According to GGA-PBEsol, the band of the Hf-O stretch of OH bonded to Hf (one mode per cell) at the reacting site after the step (O)2HfCl2* + H2O → (O)2HfCl(OH)* + HCl (earlier: HfCl4 binds at O-H and loses Cl as HCl, then the grafted group loses Cl as HCl to another O-H) on amorphous SiO2 with 4.1 OH per nm² (1.5 nm² cell) (remark: not checked against measurements; one small patch, and a learned potential made the glass; the product may have lower forms; less sure, as it couples to atoms that were held) has an infrared intensity (per cell, field normal to the surface) of 100 km/mol.